Computed values

r²SCAN predicts that NaCuHfS3 [Cmcm] has a first-step mass loss due to S release of 3.0 %.
r²SCAN predicts that In3GaS4 [Cm] has a first-step mass loss due to S release of 17.7 %.
r²SCAN gives tetragonal ordered In0.5Al0.5S [No. 140] a first-step mass loss due to S release of 7.8 %.